First-principles data

1. wurtzite GaN (P63mc, no. 186), V_Ga-In_Ga complex, charge -1, spin 1, about Cs symmetry, nucleus: Ga with 4 N at 1.87 to 1.97 Å, 3.86 Å from the atom with the most spin: DD-PBE0 on HSE06 geometries (remark: the isotropic part lacks core polarization) Fermi contact term for ⁶⁹Ga -5.16 MHz, Ga-69 dipolar hyperfine constant A_dip (A∥ = A_iso + 2A_dip) 0.18 MHz